At the HSE06 level, Cs2NaZnF6 (No. 225) ((111) plane strained biaxially by +1%) (remark: doubtful: the average over energy may be far from the value at the Fermi level itself, and can even change the other way) shows an electronic DOS in a window of about ±0.2 eV centered on the Fermi energy of 0.852 states/eV per atom.

According to GGA-PBEsol, Cu2MnAlO4 (P-3m1) has an electronic DOS in a window of about ±0.2 eV centered on the Fermi energy of 0.222 states/eV per atom, a DOS spin polarization near EF of -93.87 % and a maximum site-projected spin moment of 1.962 Bohr magnetons.

At the LDA level, CdCuTiSe4 (No. 82) shows an electronic DOS in a window of about ±0.2 eV centered on the Fermi energy of 0.609 states/eV per atom.

At the revTPSS level, PtPd3Ni2Si3 (No. 38) shows an electronic DOS in a window of about ±0.2 eV centered on the Fermi energy of 0.239 states/eV per atom.

At the LDA level, Mn6PtAl (No. 200) shows an electronic DOS in a window of about ±0.2 eV centered on the Fermi energy of 1.657 states/eV per atom, a DOS spin polarization near EF of 23.62 % and a maximum site-projected spin moment of 2.571 Bohr magnetons.

According to LDA, TiW2NiSi4 (No. 6) (uniaxially strained by +2.4% along [010]) has an electronic DOS in a window of about ±0.2 eV centered on the Fermi energy of 0.666 states/eV per atom.

At the mBEEF level, Sb3Te4 (No. 166) (pressurized to 1.5 GPa) shows an electronic DOS in a window of about ±0.2 eV centered on the Fermi energy of 0.484 states/eV per atom.

According to WC, Pt2Cu2Zn (R-3m) has an electronic DOS in a window of about ±0.2 eV centered on the Fermi energy of 0.450 states/eV per atom.

At the HSE06 level, Zr3W2 (No. 139) shows an electronic DOS in a window of about ±0.2 eV centered on the Fermi energy of 0.891 states/eV per atom.

At the r2SCAN+rVV10 level, Ca2NiAu3Ga4 (No. 115) ((100) plane strained biaxially by +3.6%) (remark: doubtful) shows an electronic DOS in a window of about ±0.2 eV centered on the Fermi energy of 0.483 states/eV per atom and a strain energy Es of 17.30 meV atom⁻¹.

At the rev-vdW-DF2 level, HfZrSe2Te2 (No. 8) shows an electronic DOS in a window of about ±0.2 eV centered on the Fermi energy of 0.220 states/eV per atom.

At the r²SCAN level, Zr4Pt2NiPd (No. 6) ((001) plane strained biaxially by -0.8%) shows an electronic DOS in a window of about ±0.2 eV centered on the Fermi energy of 0.711 states/eV per atom, a strain energy Es of 1.262 meV atom⁻¹ and a mean in-plane normal stress in the tension-positive convention of -1.235 GPa.

At the HSE06 level, TaVN (No. 129) shows an electronic DOS in a window of about ±0.2 eV centered on the Fermi energy of 0.264 states/eV per atom.

At the HSE06 level, Sr2RhCdN (No. 123) shows an electronic DOS in a window of about ±0.2 eV centered on the Fermi energy of 0.245 states/eV per atom.

According to GGA-PBEsol, V2Sn (No. 139) ((001) plane strained biaxially by +4.5%) has an electronic DOS in a window of about ±0.2 eV centered on the Fermi energy of 0.618 states/eV per atom, a Fermi-surface average of vF of 3.051 10⁵ m/s, a strain energy Es of 45.78 meV atom⁻¹ and a mean in-plane normal stress in the tension-positive convention of 9.905 GPa.

According to r²SCAN, CaIrO3-type Fe2O3 ((001) plane strained biaxially by -2.4%) has an electronic DOS in a window of about ±0.2 eV centered on the Fermi energy of 0.287 states/eV per atom, a DOS spin polarization near EF of 56.55 %, a maximum site-projected spin moment of 4.092 Bohr magnetons and a mean in-plane normal stress in the tension-positive convention of -8.160 GPa. Experiment gives unstrained Fe2O3 (α, corundum, R-3c) an ordered moment of 5 μB (for Fe, approximate, neutron diffraction).

At the TM level, SrMgAg2In2 (P-3m1) (+1% biaxial strain in the (0001) plane, other dimensions held) shows an electronic DOS in a window of about ±0.2 eV centered on the Fermi energy of 0.436 states/eV per atom and a mean in-plane normal stress in the tension-positive convention of 1.452 GPa.

At the HSE06 level, MoPt (No. 51) (uniaxially strained by +1% along [100]) shows an electronic DOS in a window of about ±0.2 eV centered on the Fermi energy of 0.410 states/eV per atom, a Fermi-surface average of vF of 5.689 10⁵ m/s, a strain energy Es of 2.607 meV atom⁻¹ and a uniaxial tensile stress (negative in compression) of 5.391 GPa.

At the LAK level, La2PdZnSb2O2 (No. 115) shows an electronic DOS in a window of about ±0.2 eV centered on the Fermi energy of 0.243 states/eV per atom.

According to TASK, Ni2GeSi (No. 129) (remark: doubtful) has an electronic DOS in a window of about ±0.2 eV centered on the Fermi energy of 0.272 states/eV per atom.

At the r²SCAN level, layered perovskite Sr2MoO4 (No. 139) shows an electronic DOS in a window of about ±0.2 eV centered on the Fermi energy of 0.338 states/eV per atom.

According to SCAN, Nb3Ta2Mo4 (No. 164) (remark: doubtful) has an electronic DOS in a window of about ±0.2 eV centered on the Fermi energy of 0.658 states/eV per atom.

At the optB86b-vdW level, Nb5MnRh4 (P4/mmm) shows an electronic DOS in a window of about ±0.2 eV centered on the Fermi energy of 0.838 states/eV per atom.

According to GGA-PBEsol, La2NiCu (No. 123) has an electronic DOS in a window of about ±0.2 eV centered on the Fermi energy of 1.110 states/eV per atom, a Fermi-surface average of vF of 3.573 10⁵ m/s and an energy difference ΔE with respect to the P21/m phase of 73.53 meV atom⁻¹.